First-principles data

crystal & space group & case & method & remark & result \\
\hline
cubic diamond (C) & - & O on a lattice site complexed with O on a lattice site (O$_{C}$–O$_{C}$), charge +1, spin 1/2, about Cs symmetry & HSE06 hybrid DFT & - & total spin population on the C atoms 0.89 electrons; total spin population on the O atoms 0.11 electrons \\
α-cristobalite SiO$_{2}$(101) surface with 4.9 single silanol groups per nm² & - & band of the O-H stretch of weakly hydrogen-bonded OH bonded to Si (the higher in wavenumber of 2 such; one mode per cell) at the reacting site after the step O-Hf(C5H5)(OH)2* + H2O → O-Hf(OH)3* + CpH (earlier: HfCp(NMe2)3 binds at O-H and loses NMe2 as HNMe2, then H2O replaces the grafted group's NMe2 with OH, releasing HNMe2 (twice)), 1.6 nm² cell & r²SCAN+rVV10 & such values missed their lab check in r2SCAN+rVV10; the product may have lower forms & harmonic vibrational frequency 3756 1/cm; harmonic wavenumber with deuterium substituted for hydrogen 2736 1/cm \\
AlF3 & - & recoiling Al atom, α-AlF3 structure, bonded to 6 F, 176-atom cell at 0 K, kicked along [1 -0.81 -0.19 0.09], 38° from pointing at a bonded neighbour, on a line that passes 1.0 Å from the F atom 3.4 Å ahead, one trajectory after a recoil of 42.8 eV & RPBE on r²SCAN geometries & not checked against measurements & stored energy of the relaxed damage 5.52 eV \\
GaP & - & O substitutional on P complexed with a S substitutional on P (O$_{P}$–S$_{P}$), charge +1, spin 1/2, about Cs symmetry, nucleus: P with 4 Ga at 2.36 Å, 5.98 Å from the atom with the most spin, mean of 2 alike & DD-PBE0 on HSE06 geometries & this charge is never the stable one & Voronoi spin population of the atom 0.018 electrons \\
the gas-phase ligand exchange RuH(O)F3 + BH3 → RuH2(O)F2 + BH2F & - & - & ωB97M-V//ωB97X-D3(BJ) & not checked against measurements; a species has a lower, rearranged form & enthalpy change of the reaction at 298 K -193.8 kJ/mol; reaction Gibbs energy Δ$_{r}$G at 100 °C and 1 bar -200.3 kJ/mol; reaction Gibbs energy Δ$_{r}$G at 200 °C and 1 bar -202.0 kJ/mol; reaction Gibbs energy Δ$_{r}$G at 300 °C and 1 bar -203.6 kJ/mol; reaction Gibbs energy Δ$_{r}$G at 400 °C and 1 bar -205.1 kJ/mol \\
dissociation of adsorbed CH$_{2}$CHCHCH$_{2}$ into adsorbed CH$_{2}$CHCCH$_{2}$ and H on O-precovered Rh(211) (5.6 O atoms per nm²) & - & 1.07 nm² cell & harmonic transition-state theory on optB88-vdW//rev-vdW-DF2 & the same calculation in rev-vdW-DF2 missed its lab check on clean surfaces' barriers; the layer rearranges into a higher form than its reference, and a lower one may exist; the search may have missed a lower arrangement of the layer & log10 of the rate constant of the forward reaction in s⁻¹ at 200 °C 0.6; log10 of the rate constant of the forward reaction in s⁻¹ at 300 °C 2.7; log10 of the rate constant of the forward reaction in s⁻¹ at 400 °C 4.2; log10 of the reverse rate coefficient in s⁻¹ per surface site at 300 °C, for unit coverages of the reacting species 8.2 \\
monoclinic HfO$_{2}$ & P2$_{1}$/c & N substitutional on O complexed with a vacancy on the O sublattice (N$_{O}$–V$_{O}$), on the O site with 4 Hf neighbours at a mean 2.20 Å and the O site with 3 Hf neighbours at a mean 2.08 Å, net spin 1 μB at charge +2 and 0 μB at charge +1, in a metastable form at charge +2 & HISS & one charge is never the lowest (negative U); the host also self-traps holes; such barriers missed their lab check, and real ones can be far lower & classical hole trapping barrier from configuration-coordinate potential energy curves, defect charge +1 before capture 0.00 eV; activation barrier for capture of a hole at charge +1, Marcus model 0.00 eV \\
Si0.5Ge0.5(100)-(2×1), with one F on each dimer atom & - & etch step (*Ge)(*Si)(*SiF)GeF + F(g) → (*Si)(*SiF)GeF2 + *Ge• (F• breaking the Ge-Ge back bond), at a site where one Ge atom starts bonded to F at 1.74, Si at 2.40, Si at 2.47, Ge at 2.44 Å, 1.22 nm² cell & HSE06-D3(BJ)//r²SCAN+rVV10 & not checked against measurements; its electronic state is in doubt; one random arrangement of the alloy & reaction energy from the separated reactants to the product -2.71 eV \\
Ir(111) with one fcc-bound O atom per four top-layer Ir atoms (2×2 periodicity) & - & Br atom (bonded to Ti) of intact adsorbed TiBr4, coverage 0.98 per nm² & r²SCAN+rVV10 & at best metastable, as a reacted form is lower; a bond of the surface opens & bond distance R(Br–Ti) 2.35 Å; z coordinate relative to the highest non-hydrogen atom of the slab without adsorbate 3.9 Å \\
a-In-Zn-O (cation ratio In:Zn = 1:1) & - & In atom (bonded to 6 O; 3.86 Å from the defect) at an O vacancy (charge 0; the missing O was bonded to 3 In and 1 Zn; nearest metals Zn at 1.6 Å, In at 2.0 Å, In at 2.0 Å, In at 2.9 Å and In at 3.1 Å) & HSE06 on r²SCAN geometries & such values missed their lab check, which had only other elements; a learned potential made the glass & ¹¹⁵In NMR quadrupolar coupling parameter C_Q 244 MHz \\
WCl$_{6}$* + BH$_{2}$* → WCl$_{5}$* + BH$_{2}$Cl* on W(110) & - & - & optB88-vdW//rev-vdW-DF2 & the same calculation in rev-vdW-DF2 missed its lab check; only an estimate, as no saddle converged; further bonds break past the saddle & activation barrier with respect to the separately adsorbed reactants 0.00 eV \\
gaseous POF2 & - & name: difluorooxophosphorus & binary-encounter-Bethe (BEB) theory on G0W0 levels//ωB97X-D3(BJ) & not checked against measurements & electron-impact TICS at 12 eV 0.0140 Å²; electron-impact TICS at 15 eV 0.239 Å²; electron-impact TICS at 20 eV 1.08 Å²; electron-impact TICS at 30 eV 3.02 Å²; electron-impact TICS at 50 eV 5.10 Å²; electron-impact TICS at 70 eV 5.93 Å² \\
RuTi & Pm$\bar{3}$m & Pd impurity, rich limits set by the pure elements or spontaneous vacancies, ignoring other compounds & r2SCAN meta-GGA & this method missed its lab check; this route is in doubt & activation energy for Ru-vacancy-mediated diffusion at equilibrium under Ru-rich conditions, referenced to the most stable site 7.07 eV; equilibrium activation energy for diffusion by the Ru vacancy mechanism, relative to its most stable site (Ti-rich limit) 5.14 eV \\
surface reaction Ru(C$_{2}$H$_{5}$)Cl(CO)$_{3}$* + H* ⟶ RuCl(CO)$_{3}$* + C$_{2}$H$_{6}$* on the Al/Ru-terminated RuAl(110) slab & - & - & optB88-vdW//rev-vdW-DF2 & this method puts whole depositions too far uphill; a ligand is bound by another atom than usual & reaction energy with each species adsorbed separately -0.07 eV \\
NF$_{3}$ on fluorinated bixbyite Y$_{2}$O$_{3}$(111) (3.1 bridging F/nm²) & - & coverage 0.52 per nm², intact & r²SCAN+rVV10 & at best metastable, as a reacted form is lower in r2SCAN+rVV10 & surface deformation energy 0.01 eV; adsorbate strain energy (distortion/interaction analysis) 0.01 eV; adsorbate-surface interaction energy E$_{int}$ at the adsorbed geometry -0.49 eV; nonlocal vdW term of the adsorption energy -0.20 eV; change in zero-point energy upon adsorption 0.03 eV; ω$_{max}$ of the adsorbate (harmonic) 1056 1/cm \\
Si & Fd-3m & interstitial Pt at the Lomer edge dislocation, Burgers vector 1/2⟨110⟩, line along ⟨110⟩, glide plane (001), core structure: 5/7 ring, one defect per 15.4 Å of line & HSE06 on r²SCAN geometries & the same calculation in r2SCAN missed its lab check; the crystal between the cell's cores is strongly sheared & dislocation binding energy for a Fermi level 0.23 eV above the valence band maximum, positive if attractive 1.47 eV; dislocation binding energy for a Fermi level 0.93 eV above the valence band maximum, positive if attractive 1.47 eV \\
ordered Mg$_{0.25}$Zn$_{0.75}$Se & P$\bar{4}$3m & vanadium substitutional on Mg, an ordered alloy & DD-RSH-CAM & less sure for a partly filled d or f shell; this method missed its lab check & (+1/0) charge transition level above the VBM 1.56 eV; (+1/0) charge transition level below the CBM 1.81 eV \\
amorphous InGaZnO_x (In/Ga/Zn molar ratio 5/1/6) & - & O atom (bonded to 2 In and 1 Zn; 3.10 Å from the defect) at an O vacancy with one H 2.5 Å away (charge -1; as H on metal; the missing O was bonded to 3 In; the metals nearest to the vacant site are In at 1.9 Å, In at 2.2 Å, In at 2.4 Å, In at 2.5 Å and Ga at 3.6 Å) & r2SCAN meta-GGA & not checked against measurements; a learned potential made the glass; it may ionize in a larger cell; metals trap two of the electrons, and in HSE06 such forms are almost never as stable as charge +1; includes a lasting rearrangement of the glass; without the cell's charged background, about 0.2 eV higher per unit of positive charge; with the core hole its sign may differ & initial-state O 1s core-level binding energy shift relative to the O average in the defect-free film -0.42 eV; initial-state chemical shift of the O 1s XPS binding energy from the same atom's defect-free value 0.04 eV \\
subsurface interstitial S under the Si-terminated TaSi2(10-12) surface & - & 1.0 S atoms/nm², most stable site up to 2.15 Å deep & rev-vdW-DF2 & this method missed its lab check on pure metals; a host atom moved far off its site; metastable, as a structure with a displaced host atom lies over 1 eV lower & absorption energy (S referenced to gas-phase H$_{2}$S − H$_{2}$, negative = exothermic) 3.10 eV; energy relative to the S adatom 5.35 eV \\
hexagonal La2O3 & P-3m1 & Ge on La's site next to a vacancy of O, charge 0, spin 1/2, on the O site with 4 La at a mean 2.39 Å, about Cs symmetry, nucleus: La with 6 O at 2.36 to 2.56 Å, 3.97 Å from the atom with the most spin, mean of 2 alike & DD-PBE0 on HSE06 geometries & this charge is never the stable one & Voronoi spin population of the atom 0.033 electrons \\
Si vacancy with 3 added H atoms near the Si$_{3}$N$_{4}$/Si(001) interface & - & 1.2 Å into the Si from interface 1 & HISS & one site in one model; the same calculation in HSE06 missed its lab check & (0/-1) charge transition level above the Si VBM 1.11 eV \\
alpha-Al$_{2}$O$_{3}$ & R$\bar{3}$c & Ge substitutional on Al complexed with a Si substitutional on Al (Ge$_{Al}$–Si$_{Al}$), charge +1, spin 1/2, about C1 symmetry, nucleus: Al with 6 O at 1.84 to 2.00 Å, 3.43 Å from the atom with the most spin & PBEsol on HSE06 geometries & this charge is never the stable one & ²⁷Al quadrupolar coupling constant -3.29 MHz; Voronoi spin population of the atom 0.003 electrons \\
a-In-Zn-O (cation ratio In:Zn = 1:3) & - & O atom (neighbours Zn at 2.06 Å (which has 4 O), Zn at 2.08 Å (4 O), In at 2.13 Å (4 O), In at 2.17 Å (5 O); 2.64 Å from the defect) at an O vacancy holding one H (charge +1; as H on metal; the missing O was bonded to 1 In and 3 Zn; nearest metals Zn at 1.7 Å, Zn at 2.2 Å, In at 2.2 Å, Zn at 2.5 Å and Zn at 3.2 Å) & r2SCAN meta-GGA & not checked against measurements; a learned potential made the glass; without the cell's charged background, about 0.2 eV higher per unit of positive charge; with the core hole its sign may differ & initial-state O 1s core-level binding energy shift relative to the O average in the defect-free film 0.71 eV; initial-state chemical shift of the O 1s XPS binding energy from the same atom's defect-free value 0.54 eV \\
Nb & Im-3m & Sc on Nb's site & r2SCAN meta-GGA & the same calculation in PBEsol missed its lab check & defect relaxation volume 4.0 Å³; biaxial strain coefficient of the formation energy, (110) plane, tensile strain positive -21 meV/%; dE_f/dε (uniaxial stress ∥ [100], tensile ε > 0) -13 meV/% \\
amorphous In-Ga-Zn oxide (In:Ga:Zn = 1:3:6) & - & O atom (bonded to 1 In, 1 Ga and 2 Zn at 1.83 to 2.36 Å), defect-free, quenched sample 7 & HSE06 on r²SCAN geometries & such values missed their lab check; a learned potential made the glass & ¹⁷O NMR quadrupolar coupling parameter C_Q -3.64 MHz \\
wurtzite AlN & P63mc & Os on Al's site, charge -2, spin 3/2, about C3v symmetry, nucleus: Al with 4 N at 1.83 to 1.91 Å, 3.36 Å from the atom with the most spin, mean of 3 alike & DD-PBE0 on HSE06 geometries & - & ²⁷Al quadrupolar coupling constant -4.82 MHz; Voronoi spin population of the atom 0.011 electrons \\
O vacancy near the SiO$_{2}$/GaN interface, polar faces of GaN & - & 3.0 Å into the amorphous SiO2 from interface 1, the Ga face, (0001), of GaN against SiO2, total charge 0, reaction: among the atoms of Si-Si + HF, a step that breaks Ga-F, Si-Si and O-H and forms Ga-H, Si-F and Si-F & r2SCAN meta-GGA & one path at one site in one model; a more direct path may be much lower; more than one step, with one saddle converged; only H's modes are counted, with one too many at the saddle; not checked against measurements & zero-point energy contribution to the forward reaction barrier for hydrogen (¹H) -0.106 eV; ZPE correction to the forward barrier (D) -0.075 eV; zero-point vibrational energy correction to the reverse activation barrier, ordinary hydrogen (¹H) 0.001 eV; ZPVE correction to the reverse reaction barrier with D 0.001 eV; change in reaction energy due to zero-point energy, for hydrogen -0.107 eV; ΔZPE of reaction for D -0.076 eV \\
H interstitial in amorphous In-Sn-O (In:Sn = 5:1) & - & - & HISS & a learned potential made the glass; not checked against measurements; in r2SCAN it would probably ionise first at most sites; a larger cell would probably lower r2SCAN's barrier at some sites & standard deviation of the minimum single-jump activation energy across sites (H hopping among metals, charge -1) 0.51 eV \\
the gas-phase silylation SiH2I2 + SiH2Cl2 → SiH2ISiHCl2 + HI & - & - & ωB97X-D3(BJ) & - & Si–I interatomic distance for the bond that reacts in the first reactant 2.41 Å; MBO of the reacting Si–I bond in reactant 1 1.18; Si Hirshfeld charge (first reactant) 0.24 e; length of the reacting H–Si bond in the second reactant 1.47 Å; Mayer's bond order for the reacting hydrogen-silicon bond in the second-listed reactant 0.94 \\
O$_{2}$ adsorbed on InP(100)-(2×2), ending in P dimers with one H each & - & coverage 0.72 per nm², intact & rev-vdW-DF2//r²SCAN+rVV10 & not checked against measurements; a bond of the surface opens & adsorption energy E$_{ads}$ (negative = exothermic) -1.51 eV \\
InGaZnO4 (R3m) with As on 11.1% of the Ga sites (1.4×10²¹ cm⁻³) & - & crystal with Ga and Zn in separate layers, periodic array of neutral dopants, at the undoped r2SCAN lattice, site symmetry m, no spin-orbit coupling & r2SCAN meta-GGA & not checked against measurements; another form is close in energy, and other methods may prefer it; one dopant per cell can't show mixed charge states & number of free charge carriers in the host bands per impurity atom 0.00 \\
vacuum-separated ZrO$_{2}$ (100) slab containing 6 cation planes and constructed from the non-centrosymmetric orthorhombic structure (space group Pca2_1) & - & polar axis c, 1×2 cell, bare, doped with 1 Ti for Zr per 51 Å² cell, dopants in the outermost cation layer & r²SCAN+rVV10 & not checked against measurements & layer-resolved mean bond-vector change on doping, cation layer 1 from the dopant side 0.52 Å; layer-resolved mean bond-vector change on doping, cation layer 2 from the dopant side 0.24 Å; layer-resolved mean bond-vector change on doping, cation layer 3 from the dopant side 0.10 Å; layer-resolved mean bond-vector change on doping, cation layer 4 from the dopant side 0.03 Å; layer-resolved mean bond-vector change on doping, cation layer 5 from the dopant side 0.01 Å; layer-resolved mean bond-vector change on doping, cation layer 6 from the dopant side 0.01 Å \\